Calculated properties

Formula  Symmetry  Functional  Electronic DOS in a window of about ±0.2 eV centered on the Fermi energy [states/eV per atom]  Near-EF spin polarization [%]  Largest on-site spin moment [Bohr magnetons]
Ti3RuCu4  P4/mmm  r2SCAN+D3(BJ)-ATM  0.402  3.15  0.411